{"compound": "Al2 Cu1 N4 Si1", "space_group": "#187", "system": "(11-20) face, 7.9 Å thick", "method": "PBE", "work function [eV]": 5.2}
{"compound": "Bi2 Sb2 Se1 Te5", "system": "arsenic replacing tellurium (As_Te) (next to 1 Bi and 2 Sb) in a sheet, with 20% arsenic", "method": "r²SCAN", "remark": "doubtful", "work function [eV]": 5.2}
{"compound": "Au1 Cu1 Sn2", "space_group": "#44", "system": "(010) face, 10.5 Å thick", "method": "PBEsol", "work function [eV]": 4.6}
{"compound": "TiAl", "space_group": "P-6m2", "system": "(11-20) surface, 5.7 Å film", "method": "PBEsol", "work function [eV]": 3.5}